At the r2SCAN+rVV10 level, a surface Si atom (bonded to 3 Si, and to Si of the adsorbate; 1.8 Å below the adsorbate-free surface's top heavy atom) beside reacted Si2H6 (split into ClH3Si (with Cl from the slab, with no bond to the surface) and SiH3 (on Si)) on Si(100)-(2×1):Cl with Cl–Si–Si–Cl dimers (adsorbed at a surface density of 0.85 × 10¹⁴ per cm²) (remark: other products may be lower) shows a minimum bond distance r_min(Si–Si) of 2.37 Å, a d_max(Si–Si) of 2.42 Å and a bond distance r(Si–Si) to the adsorbate of 2.36 Å.